Task: estimate the rev-vdW-DF2 result for methyl alcohol adsorbed on an uncovered nickel (111) surface (adsorbed without dissociation, 1.20/nm²).
Answer: shortest adsorbate–surface O–Ni distance 2.10 angstrom